Simulation summary

1. bertrandite (Be₄Si₂O₇(OH)₂): vdW-DF3-opt2 energy of formation -2.63 eV/atom